Computed values

Within r2SCAN with HSE06 band edges, a-Al₂O₃ with a Ta₃Sc overlayer (remark: a learned potential made the glass; doubtful) is found to have a barrier height Φ_Bp of 4.829 eV. TaNi₂(001) on a MgO(100) substrate was studied in r2SCAN+rVV10 (remark: this method failed a lab check: work of separation), where its work of separation W_sep equals 0.91 J/m2. V₂GaC(0001) on top of RbAgO(101) was studied in r2SCAN+rVV10 with HSE06 band edges (remark: this method failed a lab check: a barrier's change between two metals on one substrate), where its barrier height Φ_Bn equals 0.80 eV and its barrier height Φ_Bp equals 2.09 eV. Within r2SCAN with HSE06 band edges, β-Ga₂O₃(001) with a CuAl₂ overlayer (remark: this method failed its lab check) is found to have a barrier height Φ_Bn of -0.02 eV and a barrier height Φ_Bp of 4.21 eV. Si(110) with a GdSi overlayer, with interfacial Ti was studied in r2SCAN, where its interface energy per unit area equals 0.61 J/m2. the MgSiAs₂(001)/CuBr(100) heterojunction, coincidence cell 2 was studied in r2SCAN+rVV10 with HSE06 band edges (remark: not checked against measurements), where its band offset VBM(MgSiAs₂) − VBM(CuBr) equals -0.27 eV and its band offset CBM(MgSiAs₂) − CBM(CuBr) equals -0.70 eV. the HfS₂(0001)/Li₂AgSb(110) heterojunction was studied in r2SCAN+rVV10 with HSE06 band edges, where its band offset VBM(HfS₂) − VBM(Li₂AgSb) equals -1.97 eV and its band offset CBM(HfS₂) − CBM(Li₂AgSb) equals -0.79 eV. a-HfO₂ with a CaSn overlayer was studied in r2SCAN with HSE06 band edges (remark: a learned potential made the glass; doubtful), where its barrier height Φ_Bp equals 4.573 eV.